Simulation summary

When ordered ScHf0.5Zr0.5As2 (P2/m) is calculated with r2SCAN meta-GGA, the L* is 67, the CIELAB a* is -1, the yellowness (b*) is -4 and the C*ab is 4.

We ran r2SCAN+rVV10 shifted to the HSE06 gap on K2NpBr6 (P-31m) and found that its ordinary refractive index at 589 nm is 1.76 and its real part of the refractive index for E ∥ c at 589 nm is 1.75.

We ran r2SCAN+U on Sr2SnVO6 (P2_1/c) and found that its energy above the ground-state hull is 49 meV/atom, its mass density is 5.90 g/cm^3 and its formation energy with SOC is -2.726 eV/atom.

When C10H12BrNO3 (P2_1) is calculated with r2SCAN + spin-orbit coupling, the hole-band spin splitting is 30 meV and the magnitude of the conduction-band spin splitting is 0.00 meV.

When BaPbMnSe3 (Cmcm) is calculated with r2SCAN+rVV10, the net magnetization is 0.00 μ_B/atom.

When VCrMn (I4mm) is calculated with r2SCAN meta-GGA, the modulus of the chromium nuclear quadrupole coupling e²Qq/h is 1.76 MHz, the frequency of the uppermost Cr NQR line is 0.881 MHz, the Vzz at the Mn nucleus is -2.77 ×10²¹ V/m², the EFG asymmetry parameter η at the Mn site is 0.00, the modulus of the manganese nuclear quadrupole coupling e²Qq/h is 22.1 MHz and the frequency of the uppermost Mn NQR line is 6.62 MHz.

We ran r2SCAN+U on BaMnMo2O8 (R-3) and found that its slope of Eg versus pressure is -69.7 meV/GPa, its theoretical band gap volume deformation potential is 3.24 eV, its theoretical derivative of the smallest direct gap with respect to ln V is 3.15 eV, its log-log slope of magnetic moment versus volume is 0.03 and its B is 46.5 GPa.

When Pt2CuZn8 (Immm) is calculated with r2SCAN meta-GGA, the ρλ along the worst axis is 13.5 ×10⁻¹⁶ Ω m².

We ran r2SCAN meta-GGA on DyCu2InO4 (P-3m1) and found that its energy spacing of the two uppermost valence bands is 0.00 eV.

We ran r2SCAN+U shifted to the HSE06 gap on langasite-type Ba3Co3(TeO6)(PO4)2 and found that its ordinary refractive index at 589 nm is 1.80 and its real part of the refractive index for E ∥ c at 589 nm is 1.83.

We ran r2SCAN+rVV10 on CuSO4 (P21/m) and found that its me* is 20.00 mₑ.

We ran r2SCAN meta-GGA on Sc6PSe2S3 (C2/m) and found that its real dielectric function ε1(633 nm) is -2.8 and its ε2 at 633 nm is 3.5.

When niobium triselenide (P2_1/m) is calculated with r2SCAN+rVV10, the R(450 nm) is 36 %, the R(550 nm) is 33 %, the R(633 nm) is 41 % and the R(650 nm) is 42 %.

We ran r2SCAN+rVV10 on Nb3SBr6Cl (P3m1) and found that its atomic volume is 24.8 Å³/atom.

We ran r2SCAN meta-GGA on Li2PaMoO6 (P-1) and found that its atomic volume is 11.7 Å³/atom.

When TaPd8Au2 (C2/m) is calculated with r2SCAN meta-GGA, the unscreened Drude ħω_p is 3.40 eV, the minimum unscreened plasma energy over polarizations is 2.78 eV, the −Re(ε)/Im(ε) at a wavelength of 633 nm is 0.34, the opaque-surface solar absorptance α_sol is 34 %, the VLT (10 nm film) is 17 % and the spectral width of the hyperbolic regime is 0.00 eV.